compound, space group, case, functional, remark, result
TiSi2, Cmcm, "C49 structure, axes a < c < b, in shear on (010) along [100], other stresses relaxed", DFT-r2SCAN, -, E_strain at shear strain γ = 1.4% 1.0 meV atom⁻¹; E_strain at shear strain γ = 3.5% 6.5 meV atom⁻¹; E_strain at shear strain γ = 7% 25.6 meV atom⁻¹; E_strain at shear strain γ = 10.5% 56.1 meV atom⁻¹; E_strain at shear strain γ = 14% 96.1 meV atom⁻¹; E_strain at shear strain γ = 17.5% 143.1 meV atom⁻¹
gaseous BOF2, -, name: difluorooxoboron, binary-encounter-Bethe (BEB) theory on G0W0 levels//ωB97X-D3(BJ), not checked against measurements, electron collisional ionisation rate coefficient in a Maxwellian plasma with kT_e = 2 eV 9.5e-18 m³/s; electron collisional ionisation rate coefficient in a Maxwellian plasma with kT_e = 3 eV 1.8e-16 m³/s; electron collisional ionisation rate coefficient in a Maxwellian plasma with kT_e = 5 eV 2.3e-15 m³/s; electron collisional ionisation rate coefficient in a Maxwellian plasma with kT_e = 10 eV 2e-14 m³/s
"non-crystalline HfO2 bearing 6.7 OH nm⁻², then with Cl in place of OH at 6.7 nm⁻²", -, "recoil ejection of HfCl4 from the surface, kick along the outward normal to the group HfCl4 as a whole with ligands that it shared with its neighbours, which has 2 Hf-O and 4 Cl-Hf bonds to the surface and whose Hf lies 2.37 Å below the highest atom, 1.19 nm² cell at 0 K", DFT-r2SCAN, a learned potential made the glass, "mean length of its Hf-O bonds to the surface before the kick 1.97 Å; mean length of its Cl-Hf bonds to the surface before the kick 2.63 Å; group-internal mean Hf–Cl bond length, pre-kick 2.54 Å; net charge of the group from Bader analysis before the impulse -0.12 e; pre-recoil Bader charge Q_B of the Hf that receives the kick 2.48 e; pre-recoil average Bader net charge of the hafnium atoms bonded to it 2.54 e"
amorphous HfO2 on amorphous In2O3, -, "In vacancy with added 3 H (charge +6; 3.0 Å into the amorphous In2O3 from the interface; nearest its centre are H at 0.9 Å, O at 1.0 Å and O at 2.0 Å) in a stack", PBEsol on HSE06 geometries, atoms' shifts narrowly missed their lab check; one small model of the interface; includes a wider rearrangement of the stack; an unsure alignment, change in initial-state O 1s binding energy caused by the defect at one atom 1.0 Å from its centre 1.69 eV; change in initial-state O 1s binding energy caused by the defect at one atom 2.0 Å from its centre 2.63 eV; change in initial-state In 3d binding energy caused by the defect at one atom 2.1 Å from its centre 0.98 eV; change in initial-state O 1s binding energy caused by the defect at one atom 2.2 Å from its centre 4.81 eV; change in initial-state O 1s binding energy caused by the defect at one atom 2.3 Å from its centre 1.20 eV; change in initial-state O 1s binding energy caused by the defect at one atom 2.8 Å from its centre 3.14 eV
an extra Ni atom in amorphous TiO2, -, mean over cells' lowest sites, DD-PBE0 on r2SCAN geometries, not checked against measurements; a learned potential made the glass, triple donor level (3+/2+) above E_v 1.24 eV
reaction Ni(CH2CHCH2)(Cp)* + H* → Ni(Cp)* + CH3CHCH2* on Ni-terminated δ-Ni2Si(100) (axes b < a < c) precovered with 7.6 H per nm², -, 1.05 nm² cell, RPBE//rev-vdW-DF2, "the layer rearranges into a higher form than its reference, and a lower one may exist; an adsorbate's ring lies on the surface, and has nearly left its metal; the barrier may be too low, as DFT didn't follow the whole path; DFT didn't follow the whole path", activation barrier with respect to the separately adsorbed reactants 0.74 eV
OH-terminated α-cristobalite SiO2(101) with 4.9 single Si-OH groups per nm², -, "band of the Si-O stretch of OH bonded to Hf and Si (one mode per cell) at the reacting site before the step O-HfCl3* + tBuOH → O-HfCl2(OtBu)* + HCl (earlier: HfCl4 binds at O-H and loses Cl as HCl), 1.6 nm² cell", rev-vdW-DF2, "such values missed their lab check in r2SCAN+rVV10; less sure, as it couples to atoms that were held", harmonic vibrational wavenumber ν̃ 800 cm⁻¹
tetragonal Al-Hf compound Al3Hf, "I4/mmm, #139", "stoichiometric crystal, D022 structure", RPBE + transition-state theory with r2SCAN vibrations, the same calculation in r2SCAN missed its lab check on diffusion in compounds; a lower path may exist, "E_a of Al net-transport diffusivity (not tracer) at 300 °C, ⊥ c 2.02 eV; lg(D_⊥c/(cm²/s)) of Al, net-transport non-tracer diffusivity, T = 100 °C -29.3; lg(D_⊥c/(cm²/s)) of Al, net-transport non-tracer diffusivity, T = 300 °C -19.8; lg(D_⊥c/(cm²/s)) of Al, net-transport non-tracer diffusivity, T = 400 °C -17.1"
formation of Al(N(CH3)2)2Cl* and NiCl* from Al(N(CH3)2)2* and NiCl2* on the Al termination of NiAl(100), -, -, rev-vdW-DF2, "this method missed its lab check; the saddle is only one stage's, and another may be higher; DFT didn't follow the whole path", activation barrier with respect to the separately adsorbed reactants 0.69 eV
amorphous In-Ga-Zn oxide (In:Ga:Zn = 1:3:2), -, "Ga atom (bonded to 4 O; 2.43 Å from the defect) at interstitial H (charge -1; as H on metal; nearest metals In at 1.8 Å, In at 2.3 Å, Ga at 2.4 Å, Ga at 2.7 Å and Ga at 3.1 Å)", HSE06 on r2SCAN geometries, such values missed their lab check; a learned potential made the glass; usually not the lowest form at this charge; includes a lasting rearrangement of the glass, quadrupole interaction constant C_Q of the ⁷¹Ga nucleus 11.8 MHz
hexagonal WC (tungsten carbide), "P-6m2, #187", "randomly placed Ru atoms on W sites, 2.9 per 100 lattice sites, or 6% of the W sites, atoms at rest, averaged over directions", LDA + Kubo-Greenwood on PBEsol geometries, "over 15% unsure, as the sampled cells differ; the extrapolation to zero broadening is over 20% unsure; the cells have too few levels near the Fermi level for a sure extrapolation", residual resistivity ρ_0 101 micro-ohm cm; ratio of residual resistivity ρ_0 to defect content 34 μΩ cm per % of sites
trigonal Ni-Al compound Ni2Al3, "P-3m1, #164", "free-standing 0.42 nm thick (10-10) film, 4 atomic layers, both faces Al-terminated", RPBE on rescaled r2SCAN geometries, this method missed its lab check on elements' work functions, workfunction ϕ 4.09 eV
zinc-blende GaAs, F-43m, "Zn on Ga's site next to a vacancy of As, net spin 0 μB at charge 0 and 1 μB at charge -1, in a metastable form at charge 0", HISS + one-dimensional multiphonon theory with HSE06 coupling, "one charge is never the lowest (negative U); such values missed their lab check badly, and real capture can be far faster", electron capture cross section by direct multiphonon emission at room temperature for the defect in charge state 0 2.6e-15 cm²
rhombohedral Bi2Se3, R-3m, interstitial Pd, G0W0@r2SCAN + r2SCAN+rVV10 relaxation energies, "a lower state may be missing; spin-orbit coupling matters here, and is left out; less sure for a partly filled d or f shell; a charge may not be stable; not converged with the cell's size; not checked against measurements", donor level (+/0) above E_v 0.37 eV
CH3CH(CH3)OH adsorbed on Rh(111) precovered with 1.3 hfac per nm², -, "1.57 nm² cell, hfac: hexafluoroacetylacetonate", RPBE//rev-vdW-DF2, the same calculation in rev-vdW-DF2 missed its lab check on clean surfaces, binding energy to the surface (negative if bound) -0.16 eV
perovskite-phase SrTiO3 with 1 indium and 1 niobium co-substituted for titanium in every 8 formula units, -, "lowest arrangement found, stress-free, space group P1, pseudocubic axes a ≤ b ≤ c", DFT (LDA), the same calculation in PBEsol on the r2SCAN+rVV10 structure missed its lab check, optical dielectric constant ε_opt (E ∥ a) 5.66; electronic dielectric constant ε_∞ along b 5.83; optical-frequency dielectric constant for E ∥ c 5.83